compound & symmetry & case & theory & Si displacement from the ideal lattice site [angstrom] \\
\hline
zinc-blende gallium arsenide & F-43m, No. 216 & Si_Ga center, charge +1 & r2SCAN & 0.00 \\
indium gallium zinc oxide (ZnInGaO4) & R3m, No. 160 & Si_Ga center, ordered model, charge +1 & r2SCAN & 0.03 \\